Simulation summary

Gd3RuO7 [Cmc21]
functional: r2SCAN meta-GGA
formation energy: -3.0 eV/atom

tetragonal MgAl2GeN4 [I-42m]
functional: PBE0
theoretical least direct gap: 5.46 eV
density: 3.90 g/cm³
energy above competing phases: 40 meV/atom

hexagonal LuYO3 [P63cm]
functional: r2SCAN meta-GGA
formation energy: -3.8 eV/atom

tetragonal Ba3Ga2O6 [I4/mmm], gap: HSE06, wavelength: 589, thickness: 500
functional: r²SCAN with independent particles and HSE06's gap, at 589 nm
refractive index at 589 nm, if that lies below the direct gap: 2.04
birefringence at 589 nm, if that lies below the direct gap: 0.079

Nb4WSe10 [Cmcm]
functional: r²SCAN+rVV10
density: 6.82 g/cm³
energy above competing phases: 13 meV/atom
cohesive energy: 5.08 eV/atom
states at Fermi level: 0.45 per eV per atom

Sr5Al9 [R-3m]
functional: r2SCAN meta-GGA
formation energy: -0.3 eV/atom

orthorhombic Hg2CdTe3 [Imm2]
functional: r²SCAN+rVV10
net magnetic moment: 0.0 μB/atom

monoclinic Al31Ge16BiS16 [P2]
functional: r²SCANh
theoretical band gap with spin-orbit coupling: 1.44 eV
density: 3.20 g/cm³
energy above competing phases: 66 meV/atom

Mg8Cd3ZnS12 [P1]
functional: r²SCANh
theoretical band gap: 3.8 eV

PtSeS [P3m1], (10-13) surface
functional: r²SCAN+D4
remark: may be polar
surface energy: 0.7 J/m2

melilite-type Ba2MnGe2O7
functional: r2SCAN meta-GGA
formation energy: -2.4 eV/atom

monoclinic ZrNb2Te6 [C2/m]
functional: rev-vdW-DF2
density: 7.09 g/cm³
energy above competing phases: 44 meV/atom
states at Fermi level: 0.48 per eV per atom

(110)-oriented tetragonal Sc2NiAg surface [P4/mmm], non-spin-polarized
functional: r2SCAN meta-GGA
work function: 3.5 eV

Zr2Co17 [R-3m], (01-15) surface
functional: r2SCAN meta-GGA
surface energy: 2.5 J/m2

Hf3SnO8 [P2]
functional: r2SCAN meta-GGA
remark: without LO-TO splitting
highest zone-center phonon frequency: 774 cm-1

ThAs2 [Pnma]
functional: HSE06 hybrid DFT
theoretical band gap: 0.0 eV

trigonal InGa32Al15O72 [P3]
functional: r2SCAN meta-GGA
formation energy: -2.4 eV/atom

rhombohedral Cd3ZnTe4 [R3m]
functional: r²SCAN+rVV10
formation energy: -0.5 eV/atom

orthorhombic beryllium silicon nitride
functional: r2SCAN meta-GGA
formation energy: -1.4 eV/atom

rhombohedral moly disulfide
functional: an optimally tuned hybrid (PBE-based, with a spin-orbit correction)
theoretical excess of the least direct gap over the band gap, by the optimally tuned hybrid: 0.64 eV

monoclinic BaAu11In [C2/m]
functional: r2SCAN meta-GGA
density: 15.37 g/cm³
energy above competing phases: 21 meV/atom
cohesive energy: 3.49 eV/atom
states at Fermi level: 0.28 per eV per atom

Ruddlesden-Popper Sr4Fe3O10
functional: r2SCAN meta-GGA
elongation of the equilibrium shape: 1
flatness of the equilibrium shape: 1.466
share of the equilibrium shape on its main form of face: 44 %
mean surface energy of the equilibrium shape: 0.84 J/m²
formation energy of a 5 nm particle: -2.297 eV per atom
sphericity of the equilibrium shape: 0.83

monoclinic ScSbS3 [P21/m]
functional: r²SCAN+D4
shear modulus: 19 GPa
Young's modulus: 47 GPa

(20-21)-oriented hexagonal LaPt3Ga2 surface [P6/mmm]
functional: r2SCAN meta-GGA
work function: 3.9 eV